When TlPbTeBr [R3m, rhombohedral] (on the lattice of TlPbTeCl) is calculated with DFT (PBEsol), the min. optical phonon freq. at Γ (imag. as negative) is 48.79 cm⁻¹. When calcium trisulfide [Aea2, orthorhombic] (-0.75% biaxial strain in the (001) plane) is calculated with DFT (PBEsol) (remark: doubtful), the mean clamped-ion dielectric constant is 6.971 and the long-wavelength index of refraction (isotropic average) is 2.640.